{"formula": "dehydrated amorphous SiO2 with strained, exposed Si sites and 1.4 free OH/nm²", "case": "Si atom (in F3Si; bonded to 3 F, and to O of the surface) of reacted SiF4 (split into F3Si (on O) and F (on Si)), adsorption density 0.69 nm⁻²", "xc": "r²SCAN on r²SCAN+rVV10 geometries", "remark": "one small patch, and a learned potential made the glass; the surface is metastable, as it has a lower form; other products may be lower", "ground-state Bader charge of Si [e]": 3.27, "QTAIM charge of Si in the presence of the core hole, including the hole's charge [e]": 3.61, "increase in the adsorbate's Bader electron population with the core hole (an overestimate of the charge transfer)": 0.26}